Simulation summary

| Compound | Space group | System | Functional | Remark | Result |
|---|---|---|---|---|---|
| Bi₂PbTe₄ | - | 2D sheet | PBEsol | - | CBM depth below vacuum 4.42 eV |
| Ag₁₇La₂ | R-3m | on the lattice of La2Zn17 | r2SCAN | - | mean distance to the closest neighbouring atom 2.659 Å; average distance from the Ag site to its first coordination shell 2.768 Å |
| ZrGaIn₇Se₇ | P3m1 | - | rev-vdW-DF2 | - | V/N 28.6 Å3/atom |
| NbReS2Se2 | P-6m2 | - | r2SCAN+rVV10 | - | electronic density of states near the Fermi level (within about 0.2 eV) 0.677 states/eV per atom |
| Ga₂AgHf | P4/mmm | +1.5% biaxial strain in the (001) plane | PBE | - | electronic density of states near the Fermi level (within about 0.2 eV) 0.341 states/eV per atom; average vF 6.843 10⁵ m/s; elastic strain energy 3.668 meV per atom; avg. in-plane stress (+ = tension) 2.119 GPa |
| MgGeNP | P3m1 | - | PBEsol | - | a-axis lattice constant 3.557 Å; cell parameter along the c axis 6.104 Å; density 3.522 g/cm^3; mean distance to the closest neighbouring atom 2.018 Å; minimum first-shell coordination distance d_min of P 2.334 Å; distance from phosphorus to the furthest atom in its first coordination sphere 2.334 Å |
| CuAu₂Co | C2/m | +1% biaxial strain in the (100) plane | EAM (force field) | - | elastic strain energy 2.103 meV per atom; avg. in-plane stress (+ = tension) 2.288 GPa |
| Li2TaNbO6 | C2 | - | PBE | - | average electron effective mass 1.81 m0 |
| trilithium arsenide | Fm-3m | - | PBE | - | calculated lowest direct band-gap energy E_dir 2.257 eV |
| GaIn₂As₃ | P3m1 | +1.5% biaxial strain in the (0001) plane | PBEsol | without LO-TO splitting | highest Γ-point phonon frequency 243 1/cm |
| ZnHg₂Se₂Te | Immm | - | WC | - | V/N 22.9 Å3/atom |
| SnZrS₄ | P2/m | -1% uniaxial strain along [001] | PET-OMAD-S+D3(BJ) (machine-learned potential) | without LO-TO splitting | highest Γ-point phonon frequency 342 1/cm |